Calculated properties

formula, system, functional, remark, result
clean Si(100)-p(2×2) surface with asymmetric dimers, "O atom (bonded to C; 4.2 Å above the adsorbate-free surface's top heavy atom; one of 3 alike) of intact adsorbed Mo(CO)6, coverage 0.85 × 10¹⁴ cm⁻²", PBEsol ΔSCF on r2SCAN+rVV10 geometries, "not checked against measurements; at best metastable, as a reacted form is lower; less sure, as electrons probably drifted into a level that the hole pulls down", core-level O 1s binding-energy shift (relative to O bonded to C in gaseous hexacarbonylmolybdenum) -1.25 eV
amorphous 1:3:6 indium-gallium-zinc oxide, "Zn atom (bonded to 5 O at 1.97 to 2.15 Å), quenched sample no. 2, free of defects", DFT-r2SCAN, such values missed their lab check; a learned potential made the glass, ⁶⁷Zn NMR quadrupolar coupling parameter C_Q 15.0 MHz; electric field gradient asymmetry parameter 0.26
gas-phase EI fragmentation of SnH2(CO) giving [SnH2]⁺ (a loose complex of fragments) + CO + 2e⁻, -, r2SCAN-D4//ωB97X-D3(BJ), not checked against measurements, 0 K thermochemical threshold energy 8.44 eV
amorphous 1:3:2 indium-gallium-zinc oxide, "Ga atom (neighbours O at 1.85, 1.86, 1.87 and 1.91 Å; nearest metal Zn at 2.88 Å; 2.62 Å from the defect) at an O vacancy (charge +2; the missing O was bonded to 3 Ga; nearest metals Ga at 2.3 Å, Ga at 2.6 Å, Ga at 2.8 Å, Ga at 2.8 Å and Zn at 2.9 Å)", LAK on r2SCAN geometries, such values missed their lab check; a learned potential made the glass, NQCC C_Q for Ga-71 26.4 MHz; electric field gradient asymmetry parameter 0.27
interstitial H2 in a-InGaZnO with In:Ga:Zn = 2:3:1, mean over sites beside voids, HSE06 + transition-state theory with r2SCAN prefactors, a learned potential made the glass; not checked against measurements, "log10 of the lowest-barrier hop rate per second, H2 → H on metal + hydroxyl, charge 0, 100 °C 4.3; log10 of the lowest-barrier hop rate per second, H2 → H on metal + hydroxyl, charge 0, 250 °C 6.4; log10 of the lowest-barrier hop rate per second, H2 → H on metal + hydroxyl, charge 0, 400 °C 7.6"
low-density amorphous InGaZnO4 (4.75 g/cm³), "Zn atom (bonded to 4 O; 3.86 Å from the defect) at an O vacancy holding one H (charge -1; as H on metal; the missing O was bonded to 2 In and 1 Zn; nearest metals Zn at 1.8 Å, In at 2.3 Å, In at 2.3 Å, Ga at 3.2 Å and Ga at 3.7 Å)", LAK on r2SCAN geometries, "such values missed their lab check; a learned potential made the glass; metals trap two of the electrons, and in HSE06 such forms are almost never as stable as charge +1", ⁶⁷Zn NMR quadrupolar coupling parameter C_Q -19.1 MHz
"freestanding HfO2 membrane with (100) faces and 8 cation layers, derived from the tetragonal P42/nmc polymorph", "indices based on a 3.6 × 3.6 × 5.2 Å unit cell, F substituted for 2 O per 37 Å² on each face, 2 F per O removed", r2SCAN+rVV10, not checked against measurements; it may have no barrier to the lower form; only metastable; the k-mesh can miss a band edge, IP (average of both sides) 10.00 eV; electron affinity averaged over both surfaces 4.62 eV; calculated band gap (counting any surface states) 5.38 eV
O vacancy with added H near the interface of SiO2 on the polar faces of GaN, "interface 1 between GaN (Ga face, (0001)) and amorphous SiO2, 0.7 Å into the SiO2", DFT-r2SCAN, one site in one model; not checked against measurements, "energy gain on capture of a free H atom (positive if bound) without change of the charge state +1 3.72 eV; energy gain on capture of a free H atom (positive if bound) without change of the charge state 0 2.57 eV; E_bind(H) (isolated-atom reference, exothermic positive, EF at midgap of GaN) 3.52 eV"
"(In, Ta) co-doped TiO2 in the α-PbO2 structure (1 In and 1 Ta on Ti sites per 8 f.u.)", "space group C2, fully optimized lattice, most stable atomic arrangement found", r2SCAN+rVV10, not checked against measurements; the α-PbO2-type cell's phonons weren't tested, shortest lattice parameter 4.606 angstrom; intermediate unit-cell length 4.959 angstrom; longest unit-cell edge 5.575 angstrom; V/f.u. 31.83 Å³; largest displacement magnitude u_max from ideal positions 0.21 angstrom
CHCH2CHC(a) → CCH2CHC(a) + H(a) on the Ru(0001) facet, -, rev-vdW-DF2, not checked against measurements, reaction energy at infinite separation of the adsorbed species -0.46 eV
amorphous Al2O3 with 7.2 OH per nm², "reaction O-[C4H12NSi]* + Hf(NMe2)4 → O-Hf(NMe2)3* + [C4H12NSi]NMe2 (Hf(NMe2)4 = tetrakis(dimethylamido)hafnium) at a full inhibitor layer of bis(dimethylamino)dimethylsilane (bound by SiMe2(NMe2)2 + H* → SiC4H12N* + C2H7N; 1.8 per nm²), 1.11 nm² cell", rev-vdW-DF2//r2SCAN+rVV10, not checked against measurements; one patch of a glass that a learned potential made; the slab has a lower form, "reaction energy with the products still adsorbed, referenced to the separated reactants 1.01 eV; reaction energy from the separated reactants to the separated products -0.31 eV"
Rh(acac)3 adsorbed on Al/Rh-terminated RhAl(110), acac: acetylacetonate, r2SCAN+rVV10//rev-vdW-DF2, the same calculation in rev-vdW-DF2 missed its lab check, "binding energy to the surface (negative if bound) -1.38 eV; formation energy (reference phases: Rh(s), CH4(g), H2O(g), H2(g)) 17.26 eV"